Simulation summary

- Si(111), with one CH3 on each top Si atom, surface Si atom (bonded to 3 Si, and to O of the adsorbate; 2.0 Å below the adsorbate-free surface's top heavy atom) beside reacted CO2 (turned into C2H3O2 (with CH3 from the slab, on Si)), coverage 0.87 per nm²: r2SCAN ΔSCF on r2SCAN+rVV10 geometries (remark: other products may be lower) core-level Si 2p3/2 binding energy (from the vacuum level of the adsorbate-free surface, calibrated to one measured line) 104.13 eV, core-level Si 2p3/2 binding-energy shift (relative to the substrate's own line) 1.08 eV, initial-state part of the Si 2p3/2 shift (relative to the substrate's own line) 0.81 eV, final-state (screening) part of the Si 2p3/2 shift (relative to the substrate's own line) 0.27 eV
- dried amorphous SiO2, with strained, exposed Si and 1.4 free OH per nm², Si atom (in C6H16NSi; bonded to 2 H and N, and to O of the surface) of reacted SiH3(NiPr2) (split into C6H16NSi (on O) and H (on Si)), coverage 0.69 per nm²: r2SCAN ΔSCF on r2SCAN+rVV10 geometries (remark: its lab check passed, but had no case like this; one small patch, and a learned potential made the glass; the surface is metastable, as it has a lower form; other products may be lower) core-level Si 2p3/2 binding energy (from the vacuum level of the adsorbate-free surface, calibrated to one measured line) 106.85 eV, core-level Si 2p3/2 binding-energy shift (relative to the substrate's own line) -1.96 eV, initial-state part of the Si 2p3/2 shift (relative to the substrate's own line) -1.61 eV, final-state (screening) part of the Si 2p3/2 shift (relative to the substrate's own line) -0.35 eV